{"formula": "Si", "case": "Sb_{Si}-C_{i} pair, charge 0, spin 1/2, about Cs symmetry, nucleus: Si with 4 Si at 2.34 to 2.36 Å, 5.69 Å from the atom with the most spin, mean of 2 alike", "xc": "PBEsol on HSE06 geometries", "net spin within the atom's Voronoi cell [electrons]": 0.011}